According to DFT (PBE), MgS₄Zn₃ [R-3m, no. 166] has an atomic volume of 16.9 Å3/atom.
According to DFT (PBEsol), GeNi₃PdSi₃ [Pm, no. 6] (-2.25% biaxial strain in the (100) plane) has an atomic volume of 12.6 Å3/atom.
At the PET-OMat-S (machine-learned potential) level, Hf₄PtSi₃ [Pm, no. 6] (+4.5% biaxial strain in the (001) plane) shows an atomic volume of 18.7 Å3/atom.
At the PET-OMat-S (machine-learned potential) level, tetragonal HfO₃Sr [I4/mcm, no. 140] (+3% biaxial strain in the (001) plane) shows an atomic volume of 14.5 Å3/atom.